First-principles data

## beta-Si$_{3}$N$_{4}$, neutral Si vacancy, periodic cell with 28 atoms
GGA-PBE results
net spin moment of the cell: 3.986 μB

## GeSi$_{2}$O$_{6}$ (C2), neutral Si vacancy, periodic cell with 36 atoms
r²SCAN results
net spin moment of the cell: 4 μB
largest spin moment on one atom: 0.857 μB

## Mg$_{2}$TiGeO$_{6}$ (R3), neutral Ti on the Mg site (site 2 of 2), periodic cell with 40 atoms
GGA-PBEsol results
net spin moment of the cell: 2 μB
largest spin moment on one atom: 0.584 μB

## grattarolaite (Fe3PO7) (R3m), neutral Cu interstitial, 33-atom cell
GGA-PBEsol results
remark: not the ground state
net spin moment of the cell: 44 μB
largest spin moment on one atom: 4.019 μB

## HgZnS2 (R3m), neutral S-on-Hg antisite, 28-atom cell
RPBE results
net spin moment of the cell: 2 μB
largest spin moment on one atom: 0.920 μB

## VCo2Sn (Fm-3m), Al substituting for Sn, 1 in 8
r²SCAN results
net spin moment of the cell: 23 μB
largest spin moment on one atom: 1.468 μB

## sillimanite (Al2SiO5) (Pnma), N substituting for O (next to 1 Si), 1 in 20
mBJ results
net spin moment of the cell: 1 μB
largest spin moment on one atom: 0.603 μB

## Ba$_{2}$PCl (R$\bar{3}$m), neutral P on the Cl site, periodic cell with 28 atoms
DFT-LDA results
net spin moment of the cell: 2 μB